Q: What does r2SCAN on r2SCAN+rVV10 geometries give for the adsorbed product of the step O-GaMe2* + O3 → O-GaMe(OOOMe)* (earlier: GaMe3 binds at O-H and loses Me as CH4) on silanol-terminated SiO2 (α-cristobalite, (101) face) with 4.9 single ≡Si–OH sites per nm² (coverage 0.61 per nm²) (remark: the product may have lower forms)?
A: The shift of the vacuum level by the adsorbate (relative to the adsorbate-free surface) is 0.01 eV.